First-principles data

harmonic transition-state theory on optB88-vdW//rev-vdW-DF2 gives AlH(CH3O)* → Al(CH3O)* + H* on the Al-terminated D0₂₃ ZrAl3(110) surface (remark: the same calculation in rev-vdW-DF2 missed its lab check on barriers) a log10 of the forward rate coefficient in s⁻¹ at 200 °C of 6.5, a log10 of the forward rate coefficient in s⁻¹ at 300 °C of 7.6, a log10 of the forward rate coefficient in s⁻¹ at 400 °C of 8.4 and a log10 of the reverse reaction rate per site in s⁻¹ at unit coverages and 300 °C of 11.9.

harmonic transition-state theory on r2SCAN+rVV10//rev-vdW-DF2 predicts that SiHCl3(ads) → SiHCl2(ads) + Cl(ads) on Si-terminated tetragonal MoSi2(112), CO-precovered at 8.1 nm⁻² (supercell area of 1.24 nm²) (remark: the same calculation in rev-vdW-DF2 missed its lab check on clean surfaces' barriers; the surface itself rearranges; the layer rearranges into a lower form than its reference; an adsorbed state may be short-lived; the layer has a lower arrangement that the search missed; the barrier may be too high, as the path starts above the reactants' lowest state; counts from the reactant's rearranged layer; the top may be too high, as its layer is in a higher form than the reactant's; may include a further rebuilding of the surface; a lower path, on which other bonds change too, may exist; may be too fast, as any rise to the separated fragments isn't counted) has a log10 of the forward rate coefficient in s⁻¹ at 200 °C of -9.5, a log10 of the forward rate coefficient in s⁻¹ at 300 °C of -5.7 and a log10 of the forward rate coefficient in s⁻¹ at 400 °C of -3.1.

harmonic transition-state theory on r2SCAN+rVV10//rev-vdW-DF2 gives the reaction Ru(CO)* → Ru* + CO* on Al-terminated RuAl(100) precovered with 16.7 O per nm² (supercell area of 1.07 nm²) (remark: the same calculation in rev-vdW-DF2 missed its lab check on clean surfaces' barriers; the surface itself rearranges; the layer rearranges into a lower form than its reference; the layer has a lower arrangement that the search missed; may include the slab's own magnetism; counts from the reactant's rearranged layer; the top may be too high, as its layer is in a higher form than the reactant's; only an estimate, as no saddle converged; may be too fast, as any rise to the separated fragments isn't counted) a log10 of the forward rate coefficient in s⁻¹ at 200 °C of -1.3, a log10 of the forward rate coefficient in s⁻¹ at 300 °C of 1.2 and a log10 of the forward rate coefficient in s⁻¹ at 400 °C of 3.0.

harmonic transition-state theory on RPBE//rev-vdW-DF2 gives the reaction Al(CH3CH(CH2)CH3)(EtCp)* → Al(CH3CH(CH2)CH3)* + (EtCp)* on Al-terminated NiAl(100) (remark: an adsorbate's ring lies on the surface, and has nearly left its metal; no saddle, as the path falls straight to the products) a log10 of the forward rate coefficient in s⁻¹ at 200 °C of 12.0, a log10 of the forward rate coefficient in s⁻¹ at 300 °C of 12.2 and a log10 of the forward rate coefficient in s⁻¹ at 400 °C of 12.4.

harmonic transition-state theory on r2SCAN+rVV10//rev-vdW-DF2 gives the reaction Mo(CH2CHCH2)Cp(CO)* → Mo(CH2CHCH2)(CO)* + (Cp)* on Mo(111) (remark: the same calculation in rev-vdW-DF2 missed its lab check on barriers; an adsorbate's ring lies on the surface, and has nearly left its metal; DFT didn't follow the whole path) a log10 of the forward rate coefficient in s⁻¹ at 200 °C of 9.1, a log10 of the forward rate coefficient in s⁻¹ at 300 °C of 9.9 and a log10 of the forward rate coefficient in s⁻¹ at 400 °C of 10.5.

harmonic transition-state theory on RPBE//rev-vdW-DF2 gives the reaction Rh(cyclo[CH2CHCHCHCHCH])(EtCp)* → Rh(EtCp)* + cyclo[CH2CHCHCHCHCH]* on Rh(100) (remark: an adsorbate's ring lies on the surface, and has nearly left its metal; the barrier may be far too high, as the path may not begin at the reactant's lowest pose) a log10 of the forward rate coefficient in s⁻¹ at 200 °C of 4.3, a log10 of the forward rate coefficient in s⁻¹ at 300 °C of 5.8 and a log10 of the forward rate coefficient in s⁻¹ at 400 °C of 6.9.

harmonic transition-state theory on RPBE//rev-vdW-DF2 predicts that the reaction Ru(cymene)(chd)* → Ru(cymene)* + chd* on Ru(0001) precovered with 7.5 O per nm² (1.59 nm² cell, chd: 1,3-cyclohexadiene, cymene: p-cymene) (remark: includes a transfer of charge that depends on the cell, and is probably overstated; the path may rise further; only an estimate, as no saddle converged; may be too fast, as any rise to the separated fragments isn't counted) has a log10 of the forward rate coefficient in s⁻¹ at 200 °C of -2.4, a log10 of the forward rate coefficient in s⁻¹ at 300 °C of 0.2 and a log10 of the forward rate coefficient in s⁻¹ at 400 °C of 2.0.

harmonic transition-state theory on r2SCAN+rVV10//rev-vdW-DF2 predicts that the reaction H2* → 2 H* on Si-terminated PtSi(011) (axes b < a < c) precovered with 15.8 Si per nm² (supercell area of 1.58 nm²) (remark: the same calculation in rev-vdW-DF2 missed its lab check on clean surfaces' barriers; the search may have missed a lower arrangement of the layer) has a log10 of the forward rate coefficient in s⁻¹ at 200 °C of 3.2, a log10 of the forward rate coefficient in s⁻¹ at 300 °C of 4.2, a log10 of the forward rate coefficient in s⁻¹ at 400 °C of 4.9 and a log₁₀ of the surface reaction probability per collision from the gas phase at 300 °C of -6.8.

harmonic transition-state theory on rev-vdW-DF2 gives the elementary step CpAl(N(CH3)2)2* → CpAl(N(CH3)2)* + N(CH3)2* over IrAl(110) with mixed Al/Ir termination (remark: this method missed its lab check on barriers; an adsorbate's ring lies on the surface, and has nearly left its metal) a log10 of the forward rate coefficient in s⁻¹ at 200 °C of 1.8, a log10 of the forward rate coefficient in s⁻¹ at 300 °C of 3.8, a log10 of the forward rate coefficient in s⁻¹ at 400 °C of 5.2 and a log10 of the reverse reaction rate per site in s⁻¹ at unit coverages and 300 °C of 3.5.

harmonic transition-state theory on r2SCAN+rVV10//rev-vdW-DF2 predicts that SiH3CH3(ads) → CH3(ads) + SiH3(ads) on iPr-dad-precovered Ni/Si-terminated NiSi(111) (0.6 iPr-dad per nm²) (1.54 nm² cell, iPr-dad: 1,4-diisopropyl-1,4-diazabutadiene) (remark: the same calculation in rev-vdW-DF2 missed its lab check on clean surfaces' barriers; an adsorbed state may be short-lived; a lower path, on which other bonds change too, may exist) has a log10 of the forward rate coefficient in s⁻¹ at 200 °C of -6.5, a log10 of the forward rate coefficient in s⁻¹ at 300 °C of -3.4 and a log10 of the forward rate coefficient in s⁻¹ at 400 °C of -1.2.

harmonic transition-state theory on rev-vdW-DF2 gives the reaction CN* → C* + N* on Al/Co-terminated CoAl(110) precovered with 4.4 N per nm² (supercell area of 0.91 nm²) (remark: this method missed its lab check on clean surfaces' barriers; the surface itself rearranges) a log10 of the forward rate coefficient in s⁻¹ at 200 °C of -9.5, a log10 of the forward rate coefficient in s⁻¹ at 300 °C of -5.5 and a log10 of the forward rate coefficient in s⁻¹ at 400 °C of -2.8.

harmonic transition-state theory on r2SCAN+rVV10//rev-vdW-DF2 predicts that the reaction Hf(MeCp)(NH2)* + H* → Hf(NH2)* + MeCpH* on Hf/N-terminated HfN(100) (MeCpH: 1-methylcyclopentadiene) (remark: the same calculation in rev-vdW-DF2 missed its lab check on barriers; only an estimate, as no saddle converged) has a 200 °C forward rate constant per site at unit coverages, log10(k/s⁻¹) of -27.4, a 300 °C forward rate constant per site at unit coverages, log10(k/s⁻¹) of -20.3, a 400 °C forward rate constant per site at unit coverages, log10(k/s⁻¹) of -15.2 and a log10 of the reverse reaction rate per site in s⁻¹ at unit coverages and 300 °C of -1.7.